| Crystal | Space group | Case | Theory | Result |
|---|---|---|---|---|
| cesium strontium bromide | Pnma, no. 62 | under uniaxial strain of -0.75% in the [010] direction | GGA-PBEsol | maximum distance from Br to its first-shell neighbors 3.015 Å; strain averaged over the two transverse directions 0.208 % |
| AgInPBr | P2/m, no. 10 | at p = 1.5 GPa | GGA-PBEsol | maximum distance from Br to its first-shell neighbors 3.080 Å; volumetric change -2.480 % |
| Ru2Br3I3 | Amm2 | +1.6% biaxial strain in the (100) plane | PBE+D3(BJ) | maximum distance from Br to its first-shell neighbors 2.547 Å; εzz (z normal to the (100) plane) -0.366 % |
| YTaBr2Cl6 | P1, no. 1 | under uniaxial strain of +0.5% in the [001] direction | PBE+D3(BJ) | maximum distance from Br to its first-shell neighbors 2.610 Å |
| CsCaI2Br | Pmmm, no. 47 | - | GGA-PBEsol | maximum distance from Br to its first-shell neighbors 2.774 Å |
| orthorhombic cesium lead bromide | Pnma, no. 62 | - | GGA-PBEsol | maximum distance from Br to its first-shell neighbors 3.173 Å |
| Cs2SnBr3I3 | Fmm2, no. 42 | under biaxial strain of +1.2% in the (100) plane | GGA-PBE | maximum distance from Br to its first-shell neighbors 2.681 Å; εzz (z normal to the (100) plane) -1.313 % |
| indium(I) bromide | Cmcm, no. 63 | at p = 1.5 GPa | r²SCAN | maximum distance from Br to its first-shell neighbors 3.223 Å; volumetric change -6.838 % |
| TiF2Br2 | Cmmm | +2% biaxial strain in the (010) plane | PBE+D3(BJ) | maximum distance from Br to its first-shell neighbors 2.398 Å; εzz (z normal to the (010) plane) -0.467 % |
| Cs3BrI2 | C2/m, no. 12 | at p = 3 GPa | GGA-PBEsol | maximum distance from Br to its first-shell neighbors 3.612 Å; volumetric change -13.86 % |
| Ni2OSBr2 | Pmm2, no. 25 | at p = 1.5 GPa | rev-vdW-DF2 | maximum distance from Br to its first-shell neighbors 2.409 Å; volumetric change -4.111 % |
| SrHgPBr | Pmm2, no. 25 | under uniaxial strain of -1% in the [010] direction | PBE+D3(BJ) | maximum distance from Br to its first-shell neighbors 3.201 Å; strain averaged over the two transverse directions -0.015 % |
| Ca6As2Cl3Br3 | Pmmm, no. 47 | under biaxial strain of -3% in the (001) plane | GGA-PBEsol | maximum distance from Br to its first-shell neighbors 2.917 Å; εzz (z normal to the (001) plane) 0.795 % |
| Cs5RbBr6 | P2/m, no. 10 | under uniaxial strain of -1.6% in the [100] direction | GGA-PBE | maximum distance from Br to its first-shell neighbors 4.425 Å; strain averaged over the two transverse directions 0.475 % |
| MoTe4Br | P-1 | at 4 GPa | r2SCAN+D3(BJ) | maximum distance from Br to its first-shell neighbors 3.073 Å; volumetric change -11.16 % |
| Pb3WO5BrCl | Cmcm | -2% biaxial strain in the (010) plane | r²SCAN | maximum distance from Br to its first-shell neighbors 3.135 Å; εzz (z normal to the (010) plane) 2.980 % |
| In2BiBr | Imm2, no. 44 | under biaxial strain of +2.25% in the (001) plane | GGA-PBEsol | maximum distance from Br to its first-shell neighbors 3.080 Å; εzz (z normal to the (001) plane) -2.286 % |
| Ru2PS2Br | P21, no. 4 | under biaxial strain of +0.75% in the (001) plane | DFT-LDA | maximum distance from Br to its first-shell neighbors 2.672 Å; εzz (z normal to the (001) plane) -0.345 % |
| niobium tetrabromide | C2/m, no. 12 | under biaxial strain of +1.5% in the (100) plane | r2SCAN+D3(BJ) | maximum distance from Br to its first-shell neighbors 2.713 Å; εzz (z normal to the (100) plane) -1.622 % |
| Cs2Pb2Br3I3 | Cmmm, no. 65 | - | GGA-PBEsol | maximum distance from Br to its first-shell neighbors 2.990 Å |